DFT results

formula & case & theory & remark & In 3d chemical shift in binding energy, referenced to the average of all In sites in the defect-free film [eV] \\
\hline
InGaZnO4 in a low-density amorphous state at 5.24 g/cm³ & In atom (neighbours O at 2.05, 2.05, 2.06, 2.21 and 2.30 Å; nearest metal Zn at 3.12 Å; 2.61 Å from the defect) at interstitial H (charge +1; as a hydroxyl; nearest metals In at 2.6 Å, In at 2.7 Å, In at 2.7 Å, Zn at 2.7 Å and Zn at 3.6 Å) & LAK ΔSCF on r2SCAN geometries & not checked against measurements; a learned potential made the glass; without the cell's charged background, about 0.2 eV higher per unit of positive charge & 0.05 \\